amorphous-phase AlF₃, reaction Al(CH3)2* + F* + Al(CH3)3(g) → Al(CH3)3* + AlF(CH3)2(g) at a top Al atom (originally bonded to 5 F), 1.39 nm² cell by ωB97M-V//r2SCAN+rVV10 (remark: not checked against measurements; a state may be metastable; one site of one small amorphous model) → ΔE of ligand uptake 0.82 eV
L12 VRh₃, averaged over orientations, single crystal with fully diffuse surfaces by r2SCAN + SOC + a Boltzmann size-effect model (remark: not checked against measurements; its bulk resistivity comes from a calculation that missed its lab check) → resistivity of a 5 nm wide square wire at 295 K 29.0 uOhm cm, resistivity of a 10 nm wide square wire at 295 K 19.7 uOhm cm, resistivity of a 20 nm wide square wire at 295 K 15.0 uOhm cm, resistivity of a 50 nm wide square wire at 295 K 12.2 uOhm cm
(110)-oriented rock-salt MgO/BeO superlattice, 3 and 1 cation planes in turn, stress-free, space group Pm, pseudocubic axes a ≤ b by PBEsol on r2SCAN+rVV10 geometries (remark: not checked against measurements) → mean Born effective charge Z*aa of O -1.94 e, mean Born effective charge Z*bb of O -1.94 e, average dynamical effective charge of oxygen in the c direction -1.92 e
non-crystalline In-Zn oxide of metal composition In:Zn = 1:1, O atom (bonded to 4 In; to 3 In without the defect; 3.24 Å from the defect) at interstitial H (charge -1; as H on metal; nearest metals Zn at 1.6 Å, In at 1.9 Å, Zn at 2.4 Å, Zn at 2.7 Å and In at 2.8 Å) by HSE06 on r2SCAN geometries (remark: such values missed their lab check; a learned potential made the glass; usually not the lowest form at this charge) → electric quadrupole coupling constant C_Q of the O-17 nucleus 3.80 MHz
clean α-Al₂O₃(0001) slab, C atom (bonded to 3 H and C; 2.9 Å above the adsorbate-free surface's top heavy atom) of intact adsorbed AlEt3, coverage 0.73 per nm² by r2SCAN ΔSCF on r2SCAN+rVV10 geometries (remark: its lab check passed, but had no case like this; at best metastable, as a reacted form is lower) → C 1s binding energy (referenced to the vacuum level of the adsorbate-free surface, calibrated to one measured line) 289.71 eV
decomposition of chemisorbed or physisorbed Ti(NH)I₃ to surface-bound TiNI₃ and H on N/Ti-terminated TiN(100) by harmonic transition-state theory on optB88-vdW//rev-vdW-DF2 (remark: the same calculation in rev-vdW-DF2 missed its lab check on barriers) → log10(kf/s⁻¹) at 200 °C -3.4, log10(kf/s⁻¹) at 300 °C -0.6, log10(kf/s⁻¹) at 400 °C 1.4, lg(k_rev/s⁻¹) at 300 °C, site-normalised, unit coverages 6.5
deprotonation of [Ru(C₆H₅O₂)(H₂O)₄]²⁺ in water to give [Ru(C₆H₄O₂)(H₂O)₄]⁺ and H⁺, ligand, in any protonation state: catecholate by PBE0-D3(BJ)/SMD//B3LYP-D4 with no outer waters and a literature proton hydration energy (remark: the same calculation in ωB97M-V/SMD missed its lab check; the method's mean absolute error on like measurements is 4.1 log units) → acidity constant pK_a at 25 °C -2.9
gas-phase reaction Ta(NEt)(NEt2)3 → Ta(NEt)(NEt2)2 + NEt2 by ωB97M(2)//PBE0-D3(BJ) (remark: not checked against measurements) → BDE_298 390.4 kJ mol⁻¹